| Formula | Space group | System | Functional | Remark | Result |
|---|---|---|---|---|---|
| the reaction SiHI3* → SiHI2* + I* on Si-terminated CoSi2(111) | - | - | RPBE//rev-vdW-DF2 | - | energy of the transition state relative to the gas-phase reactant 0.91 eV |
| O vacancy in the near-interface region of amorphous Al2O3 on (001)-oriented bixbyite In2O3 | - | 7.2 Å into the bixbyite In2O3 from interface 2, total charge +1, reaction: H in the O vacancy → the vacancy + H on a nearby anion | hybrid DFT (HSE06) | one path at one site in one model; may include a change elsewhere in the stack; not checked against measurements | forward barrier 1.51 eV; reverse barrier 0.76 eV; reaction energy (final less initial state) 0.75 eV |
| MoO2I2* dissociation to MoO2I* + I* on B/Mo(110) with 23.2 B atoms/nm² | - | lateral cell area: 1.12 nm² | RPBE//rev-vdW-DF2 | the path may rise further; only an estimate, as no saddle converged | activation barrier from the adsorbed reactant 0.39 eV; energy of the transition state relative to the gas-phase reactant -0.05 eV |
| InGaZnO4 (amorphous) | - | O atom (bonded to 2 In and 1 Zn; 2.48 Å from the defect) at an O vacancy holding two H (charge +2; as one H on metal and a hydroxyl; the missing O was bonded to 2 In and 1 Ga; nearest metals Ga at 1.8 Å, In at 2.1 Å, In at 3.0 Å, Ga at 3.7 Å and Ga at 3.7 Å) | DFT (r2SCAN) | such values missed their lab check; a learned potential made the glass | quadrupole coupling C_Q of ¹⁷O 3.91 MHz; field-gradient asymmetry η 0.30 |
| reaction Al(N(CH3)2)2* → Al(N(CH3)2)* + N(CH3)2* on Al-terminated γ-TiAl(110) | - | - | harmonic transition-state theory on optB88-vdW//rev-vdW-DF2 | the same calculation in rev-vdW-DF2 missed its lab check on barriers | log10 of the forward rate constant in s⁻¹ (200 °C) 2.6; log10 of the forward rate constant in s⁻¹ (300 °C) 4.7; log10 of the forward rate constant in s⁻¹ (400 °C) 6.2; log10 of the backward rate constant in s⁻¹ (300 °C, per site at unit coverages) 10.2 |
| a-Al2O3 (7.2 OH/nm²) | - | reaction O-H* + MoO2Cl2 → O-MoO2Cl* + HCl at a full inhibitor layer of butylamine (bound by BuNH2 + OH* → C4H10N* + H2O; 3.6 per nm²), cell footprint 1.11 nm², gas pressure set to 10 Pa | transition-state theory on ωB97M-V//r²SCAN+rVV10 | not checked against measurements; an unconfirmed saddle; one patch of a glass that a learned potential made; the separated products may be too high; the slab has a lower form; with estimated vibrations | log10 of the net rate per site in s⁻¹, ignoring competing reactions (250 °C) 1.2; log10 of the net rate per site in s⁻¹, ignoring competing reactions (400 °C) 0.8; log10 of the net rate per site in s⁻¹, ignoring competing reactions (550 °C) 0.6 |
| perovskite SrTiO3 with 1 La for Sr and 1 Li for Sr in 8 formula units | - | lowest arrangement found, stress-free, space group Amm2, pseudocubic axes a ≤ b ≤ c | DFT (LDA) | not checked against measurements; the cell is polar, so this may be a frozen ferroelectric's response; omits the quantum motion that keeps real SrTiO3 non-polar; includes local shifts around the defects | ionic polarization from formal charges 21.0 μC/cm² |
| 10-cation-layer α-Ga2O3(01-12) slab (corundum, R-3c) in vacuum | - | indices defined for lattice constants 5.0, 5.0, 13.4 Å, nothing adsorbed | one-shot HSE06 on r²SCAN+rVV10 orbitals and geometries | not checked against measurements; the k-mesh can miss a band edge | electron affinity (from the bulk band edge, mean of both faces) 3.53 eV |
| α-quartz SiO2 | P3221 | Cr migration by the interstitial mechanism, path: the lowest for long-range travel along one line, charge +2 | DFT (PBEsol) | the supercell may bias an open shell's anisotropy; not checked against measurements | lowest principal value of the saddle's elastic dipole less the ground state's orientation average (positive if it expands the crystal) 0.2 eV; middle principal value of the saddle's elastic dipole less the ground state's orientation average (positive if it expands the crystal) 1.0 eV; highest principal value of the saddle's elastic dipole less the ground state's orientation average (positive if it expands the crystal) 2.5 eV |
| ZnO (P63mc) with In on 1.39% of the Zn sites (5.9×10²⁰ cm⁻³) | - | periodic array of neutral dopants, at the undoped r2SCAN lattice, no spin-orbit coupling | DFT (r2SCAN) | the same calculation in HSE06 missed its lab check | computed change in the band gap (undoped host with as many electrons in jellium) -0.012 eV; rise of the absorption edge (undoped host with as many electrons in jellium) 0.947 eV; optical effective mass (undoped host with as many electrons in jellium) 0.395 m_e; unscreened plasma energy (undoped host with as many electrons in jellium) 1.43 eV |
| beta-N4Si3 | P6_3/m, hexagonal | C_{N}, N site in a shell of 3 Si, mean radius 1.73 Å, charge states +1 and 0 with net moments of 0 μB and 1 μB respectively | HSE06 + one-dimensional multiphonon theory | one vibration describes it poorly; such values missed their lab check badly, and real capture can be far faster | direct multiphonon capture cross-section at 300 K (hole capture at charge 0) 3.9e-14 cm²; direct multiphonon capture cross-section at 150 K (hole capture at charge 0) 5.8e-14 cm²; direct multiphonon capture cross-section at 450 K (hole capture at charge 0) 3e-14 cm²; direct multiphonon capture coefficient at 300 K (hole capture at charge 0) 4.5e-07 cm³/s; activation energy of the capture cross-section near 300 K (hole capture at charge 0) -0.02 eV |
| gas-phase dipolar dissociation e⁻ + Mo(CO)3(NH3) → Mo(CO)3⁻ + NH3⁺ + e⁻ | - | - | PBE0-D3(BJ)//ωB97X-D3(BJ) | not checked against measurements | thermochemical threshold energy at 0 K 10.03 eV |
| the reaction acac* → CH3C(O)CHC(CH2)O* + H* on Ni/Si-terminated NiSi(111) | - | acac: acetylacetonate | harmonic transition-state theory on optB88-vdW//rev-vdW-DF2 | the same calculation in rev-vdW-DF2 missed its lab check on barriers | log10 of the forward rate constant in s⁻¹ (200 °C) 5.7; log10 of the forward rate constant in s⁻¹ (300 °C) 6.9; log10 of the forward rate constant in s⁻¹ (400 °C) 7.7; log10 of the backward rate constant in s⁻¹ (300 °C, per site at unit coverages) 4.6 |
| SiO2/GaN(1-100) | - | Si atom (bonded to 4 O at 1.58 to 1.61 Å; 5.4 Å into the amorphous SiO2 from the interface) in a stack | PBEsol ΔSCF on HSE06 geometries | atoms' shifts narrowly missed their lab check; one small model of the interface; the frozen core made Si's shifts 12% too large in test molecules | core-level Si 2p binding-energy shift (relative to the mean line inside the amorphous SiO2) -0.19 eV; initial-state part of the Si 2p shift (relative to the mean line inside the amorphous SiO2) -0.22 eV; final-state (screening) part of the Si 2p shift (relative to the mean line inside the amorphous SiO2) 0.03 eV |
| conversion of HCl + Mo(O)2(OH)(OMo(O)2(OH)) to Mo(O)2Cl(OH) + Mo(O)2(OH)2 in water | - | un-ionized molecules at 1 M in pure water, without explicit solvation | r²SCAN-D4/SMD//B3LYP-D4 | checked against only a few measurements | Gibbs energy of reaction at 25 °C -12.8 kJ/mol |
| the gas-phase ion-pair formation e⁻ + Rh(MeCp) → Rh⁺ + MeCp⁻ + e⁻ | - | - | r²SCAN-D4//ωB97X-D3(BJ) | not checked against measurements; an atom's spin-orbit lowering may be too small | thermochemical threshold energy at 0 K 9.22 eV |
| hexagonal GaN | - | Gd_{Ga}, each chemical potential set to the energy per atom of the pure element | r²SCAN with HSE06 band edges | not converged with the cell's size; the guest's 4f shell is frozen; not checked against measurements | formation energy with Fermi level in mid gap -0.55 eV; most stable charge with Fermi level in mid gap 0.00 e |
| H/Ge(110) surface, H-covered everywhere but the reaction site | - | reaction GeH3CH3(g) → GeH2CH3* + H* (dissociative adsorption) at two bonded surface atoms (bare Ge and bare Ge), lateral cell area of 1.36 nm² | r²SCAN+rVV10 | this method missed its lab check on barriers | activation barrier (from the adsorbed state) 0.75 eV; transition-state energy (relative to the separated reactants) 0.28 eV; reverse barrier 2.02 eV; overall barrier (largest rise from any state to a later one) 0.75 eV |
| HfO2:Te (3.12 cat%) in the monoclinic P21/c phase | - | unstressed, disorder represented by a single Hf31TeO64 quasirandom cell | r²SCAN+rVV10 | - | density 10.061 g/cm³; effective polar phonon frequency 341 cm-1 |
| amorphous In-Ga oxide (In:Ga = 2:1) | - | O atom (bonded to 3 In; to 4 In without the defect; 1.66 Å from the defect) at interstitial H (charge +1; as a hydroxyl; nearest metals Ga at 2.5 Å, Ga at 2.6 Å, In at 2.7 Å, In at 2.8 Å and In at 2.9 Å) | DFT (r2SCAN) | such values missed their lab check; a learned potential made the glass | quadrupole coupling C_Q of ¹⁷O 3.07 MHz; field-gradient asymmetry η 0.42 |
| a 4-atom Ir cluster on TiN(111), with a full layer of O in the places of the next N | - | - | r²SCAN+rVV10 | an idealized termination; this method missed its lab check; reactions weren't searched for, so a lower one may exist | energy of a form that breaks surface bonds, relative to the lowest intact form -0.03 eV |
| Cl replacing Si at the Σ5 (210) symmetric tilt boundary about [001] in fluorite-structured NiSi2 | - | X_Si substitutional at the GB, distance to GB plane 1.3 Å, one X atom per 1.30 nm² | DFT (r2SCAN) | not checked against measurements; the solute relaxes over 1 Å off that site | segregation energy from a substitutional site in bulk NiSi2 (negative if bound) -2.01 eV |
| gas-phase reaction TaI5 + NH3 → TaI4(NH2) + HI | - | - | CCSD(T)//PBE0-D3(BJ) | not checked against measurements | reaction enthalpy at 298 K 16.3 kJ/mol |
| amorphous In-Zn mixed oxide with a molar In-to-Zn ratio of 1:5 | - | Zn atom (bonded to 4 O; 2.46 Å from the defect) at interstitial H (charge -1; as a hydroxyl; nearest metals In at 2.3 Å, Zn at 2.4 Å, Zn at 2.5 Å, Zn at 2.5 Å and Zn at 2.6 Å) | HSE06 on r²SCAN geometries | such values missed their lab check; a learned potential made the glass; metals trap two of the electrons, and in HSE06 such forms are almost never as stable as charge +1 | quadrupole coupling C_Q of ⁶⁷Zn -21.7 MHz |